Calculated properties

According to DFT (PBEsol), praseodymium cuprate(100) surface [#139] (film 3.9 angstroms in thickness) has a surface energy of 1.04 J/m2. At the optB86b-vdW level, Cd2HgTe3 [#44] (remark: doubtful: the gap is so narrow that the bands may be crossed or inverted) shows a calculated smallest direct gap of 0.053 eV. At the mTASK level, AgCdHgAlTe4 [#82] shows a hole mass (harmonic mean over directions) of 0.368 m_e. At the MACE-MPA-0+D3(BJ) (machine-learned potential) level, Al substituting for Ga (site 3 of 4) in In4Ga4P3As5 [P3m1] (1 in 12) shows a substitution energy of -0.25 eV. At the HSE06 hybrid DFT level, YZnGa [P63mc] shows a density of states within about 0.4 eV of the Fermi level of 0.153 states/eV per atom. At the HSE06 hybrid DFT level, the (100) surface of Ti4MoN4 [I4/m] (9.9 Å film) shows a work function of 2.85 eV. At the PET-OMat-S (machine-learned potential) level, Pb5Se4Te(100) surface [#139] (film 8.7 angstroms in thickness) shows a surface energy of 0.21 J/m2. According to optB88-vdW, IrCuB [#43] has a density of states within about 0.4 eV of the Fermi level of 0.228 states/eV per atom. According to DFT-LDA, MgTiAuAg [#216] has a density of states within about 0.2 eV of the Fermi level of 0.607 states/eV per atom and a mean Fermi velocity of 3.639 10⁵ m/s. According to GAM, Na2Tl3Br5 [C2/m] has a hole mass (harmonic mean over directions) of 1.141 m_e. At the SOGGA level, a neutral Pd vacancy (next to 6 Pd and 6 Pt) in Pt4Pd3 [Immm] (35-atom cell, Pd-rich) (remark: doubtful: it includes the strain energy of another functional's geometry) shows a formation energy of 1.79 eV. According to PET-OMat-S (machine-learned potential), a substitutional Cl impurity at the Se site (site 1 of 9) in Hf5Se9Te [#156] (site fraction 1/27) (remark: doubtful: it includes the strain energy of another functional's geometry) has a substitution energy of -0.57 eV. At the DFT (PBEsol) level, ScIn3Bi2O4 [#38] (remark: doubtful: the cell and its end members may not have kept one structure) shows an energy of mixing from Sc2BiO2 and In2BiO2 in the I4/mmm structure of 7.585 meV/atom. According to r2SCAN meta-GGA, Pd2NiTe4(001) surface [#12] (film 11.6 angstroms in thickness) has a work function of 4.82 eV. According to PET-MAD-S 1.6 (machine-learned potential), KTlInF7 [#38] has a formation energy of -2.59 eV/atom. According to DFT (PBEsol), SrPtIn(10-10) surface [#189] (film 13.1 angstroms in thickness) has a calculated band gap of 0.00 eV.